Compound; Method; Bulk modulus [GPa]; lab value
rock-salt NbC; SevenNet-l3i5 (machine-learned potential); 297; bulk modulus = 311 GPa (NaCl type)